Computed values

According to HSE06 on r2SCAN geometries, an In atom (with a share of the trapped electrons; neighbours O at 2.12, 2.19, 2.27, 2.34 and 2.37 Å; nearest metal Ga at 2.76 Å; 2.04 Å from the defect) at an O vacancy (charge 0; the missing O was bonded to 2 In and 1 Ga; nearest metals Ga at 1.1 Å, In at 2.0 Å, In at 3.0 Å, Zn at 3.2 Å and In at 3.6 Å) in a-InGaZnO4 (cooling rate 270 K/ps) (remark: such values missed their lab check, which had only other elements; a learned potential made the glass; includes a lasting rearrangement of the glass) has a ¹¹⁵In quadrupolar coupling constant C_Q of 291 MHz and a quadrupolar asymmetry parameter η_Q of 0.42.
At the LAK on r2SCAN geometries level, an In atom (bonded to 6 O at 2.09 to 2.33 Å) in amorphous indium gallium zinc oxide with an atomic ratio of In:Ga:Zn = 2:1:1 (quenched, defect-free, sample ID 5) (remark: such values missed their lab check, which had only other elements; a learned potential made the glass) shows a ¹¹⁵In quadrupolar coupling constant C_Q of -241 MHz.
At the HSE06 on r2SCAN geometries level, an In atom (bonded to 4 O; 3.71 Å from the defect) at interstitial H (charge -1; as H on metal; nearest metals In at 1.8 Å, In at 2.0 Å, In at 3.1 Å, In at 3.4 Å and In at 3.4 Å) in amorphous In2O3 (remark: such values missed their lab check, which had only other elements; a learned potential made the glass; usually not the lowest form at this charge; includes a lasting rearrangement of the glass) shows a ¹¹⁵In quadrupolar coupling constant C_Q of 132 MHz.
According to r2SCAN meta-GGA, an In atom (bonded to 6 O at 2.07 to 2.33 Å) in amorphous indium gallium zinc oxide with an atomic ratio of In:Ga:Zn = 10:1:1 (quenched, defect-free, sample ID 2) (remark: such values missed their lab check, which had only other elements; a learned potential made the glass) has a ¹¹⁵In quadrupolar coupling constant C_Q of 203 MHz and a quadrupolar asymmetry parameter η_Q of 0.37.
At the LAK on r2SCAN geometries level, an In atom (with a share of the trapped electrons; neighbours O at 2.06, 2.13, 2.25 and 2.27 Å; nearest metal Zn at 3.18 Å; 1.96 Å from the defect) at an O vacancy holding one H (charge -1; as H on metal; the missing O was bonded to 1 In, 1 Ga and 1 Zn; nearest metals In at 1.7 Å, In at 2.0 Å, In at 2.3 Å, Zn at 2.3 Å and Zn at 3.7 Å) in amorphous indium gallium zinc oxide with an atomic ratio of In:Ga:Zn = 5:1:6 (remark: such values missed their lab check, which had only other elements; a learned potential made the glass; the structure isn't a minimum in HSE06; metals trap two of the electrons, and in HSE06 such forms are almost never as stable as charge +1) shows a ¹¹⁵In quadrupolar coupling constant C_Q of 249 MHz and a quadrupolar asymmetry parameter η_Q of 0.61.
At the LAK on r2SCAN geometries level, an In atom (bonded to 5 O; 3.54 Å from the defect) at an O vacancy (charge +2; the missing O was bonded to 1 In and 2 Ga; nearest metals Ga at 2.1 Å, In at 2.4 Å, Ga at 2.6 Å, In at 3.3 Å and In at 3.3 Å) in amorphous In-Ga oxide (In:Ga = 2:1) (remark: such values missed their lab check, which had only other elements; a learned potential made the glass) shows a ¹¹⁵In quadrupolar coupling constant C_Q of 210 MHz.
According to LAK on r2SCAN geometries, an In atom (bonded to 5 O; to 4 O without the defect; 3.90 Å from the defect) at an O vacancy holding one H (charge +1; as H on metal; the missing O was bonded to 4 In; nearest metals In at 2.0 Å, In at 2.2 Å, In at 2.8 Å, In at 3.0 Å and In at 3.6 Å) in amorphous ternary oxide containing indium and zinc in a mole ratio of 5 to 1 (remark: such values missed their lab check, which had only other elements; a learned potential made the glass) has a ¹¹⁵In quadrupolar coupling constant C_Q of 118 MHz.
According to r2SCAN with semicore states, an In atom (bonded to 5 O at 2.02 to 2.25 Å) in amorphous ternary oxide containing indium and gallium in a mole ratio of 1 to 1 (quenched, defect-free, sample ID 2) (remark: such values missed their lab check, which had only other elements; a learned potential made the glass; the sign means little, as η is near 1) has a ¹¹⁵In quadrupolar coupling constant C_Q of 364 MHz.
According to LAK on r2SCAN geometries, an In atom (bonded to 6 O at 2.14 to 2.34 Å) in amorphous ternary oxide containing indium and gallium in a mole ratio of 3 to 1 (quenched, defect-free, sample ID 1) (remark: such values missed their lab check, which had only other elements; a learned potential made the glass) has a ¹¹⁵In quadrupolar coupling constant C_Q of -137 MHz.
At the r2SCAN meta-GGA level, an In atom (bonded to 6 O; 2.95 Å from the defect) at interstitial H (charge -1; as a hydroxyl; nearest metals In at 2.5 Å, Zn at 2.6 Å, In at 2.7 Å, In at 2.9 Å and In at 2.9 Å) in amorphous ternary oxide containing indium and zinc in a mole ratio of 2 to 1 (remark: such values missed their lab check, which had only other elements; a learned potential made the glass; it may ionize in a larger cell; metals trap two of the electrons, and in HSE06 such forms are almost never as stable as charge +1; includes a lasting rearrangement of the glass; the sign means little, as η is near 1) shows a ¹¹⁵In quadrupolar coupling constant C_Q of 153 MHz and a quadrupolar asymmetry parameter η_Q of 0.95.